We ran rev-vdW-DF2 on Ru(CF3C(O)CC(CF3)O) adsorbed on Ru(0001) and found that its Bader net charge Q_ads is -1.14 e, its ΔΦ upon adsorption (1 adsorbate per 1.59 nm²) is 0.33 eV and its highest adsorbate normal-mode frequency (harmonic approximation) is 1248 cm^-1. When Pt(CH₂CHCH₂)(CH₂CCH₂)_ads on platinum (111) is calculated with rev-vdW-DF2, the Bader net charge Q_ads is 0.19 e, the ΔΦ upon adsorption (1 adsorbate per 1.29 nm²) is -1.22 eV and the highest adsorbate normal-mode frequency (harmonic approximation) is 3088 cm^-1.